MgZrPdAg (F-43m) was studied in rev-vdW-DF2, where its density of states within about 0.4 eV of the Fermi level equals 0.684 states/eV per atom. Within HSE06, a neutral rhodium monovacancy (5-fold site) in Ca$_{2}$Rh$_{3}$AlSi$_{4}$ (No. 115) (periodic cell with 30 atoms) is found to have a density of states within about 0.4 eV of the Fermi level of 0.363 states/eV per atom. A neutral tungsten monovacancy in WZn$_{6}$ (No. 225) (periodic cell with 28 atoms) was studied in r²SCAN, where its mean outward shift of the defect site's first shell of neighbours equals -0.002 Å and its largest shift of a host atom equals 0.014 Å. Within HISS, the (010) surface of Ga3P2As (Cc) (11.7 Å film) is found to have an electron affinity of 3.92 eV.